Calculated properties

| Compound | Case | Theory | Remark | Result |
|---|---|---|---|---|
| α-cristobalite SiO2(101) surface with 4.9 single silanol groups per nm² | band of the Hf-S stretch of SH bonded to Hf (mixed with the torsion of SH bonded to Hf; one mode per cell) at the reacting site after the step O-HfBr3* + H2S → O-HfBr2(SH)* + HBr (earlier: HfBr4 binds at O-H and loses Br as HBr), 1.6 nm² supercell | HSE06-D3(BJ) | the product may have lower forms | mean bond length ⟨r⟩ of the stretching bonds 2.467 Å |
| hydroxylated α-Al2O3(0001), with 15.3 bridging OH per nm² | band of the C-C stretch of CH2 bonded to C and Ru (mixed with the C-C stretch of CH3 bonded to C; the lower in wavenumber of 2 such; one mode per cell) at the reacting site after the step Ru(dmbd)(CO)3 → Ru(dmbd)(CO)2* + CO (dmbd = 2,3-dimethylbutadiene), 1.4 nm² cell | r2SCAN+rVV10 | the product may have lower forms | mean bond length ⟨r⟩ of the stretching bonds 1.437 Å; bond-parallel Cartesian force constant k_∥ between the two bonded atoms 27.0 eV/Å²; proportion of the band due to the named motion 46 % |
| Ru(0001), with a quarter layer of O in hcp hollows (2×2) | band of the antisymmetric C-H stretch of CH3 bonded to Al and Ru (one mode per cell) at the reacting site after the step AlMe3 → AlMe2* + Me*, 1.0 nm² cell | r2SCAN+rVV10 | the product may have lower forms | mean bond length ⟨r⟩ of the stretching bonds 1.098 Å; bond-parallel Cartesian force constant k_∥ between the two bonded atoms 29.4 eV/Å² |
| (2×1)-reconstructed Si(100) surface with each dimer atom capped by a single H | band of the C-C stretch of CH2 bonded to C and Si (mixed with the C-C stretch of CH3 bonded to C; rock of CH3 bonded to C; the lower in wavenumber of 2 such; one mode per cell) at the reacting site after the step Si-H* + Si(nPr)Cl3 → Si-Si(nPr)Cl2* + HCl, 1.2 nm² supercell | rev-vdW-DF2 | the product may have lower forms | mean bond length ⟨r⟩ of the stretching bonds 1.536 Å |